Simulation summary

Compound	Case	Method	Remark	¹⁷O quadrupole coupling C_Q (eQV_zz/h) [MHz]
melt-quenched amorphous InGaZnO4 (quench rate 3 K/ps)	O atom (bonded to 3 Ga at 1.85 to 1.89 Å), non-defective cell, melt-quench realization 5	LAK on r2SCAN geometries	such values missed their lab check; a learned potential made the glass	5.09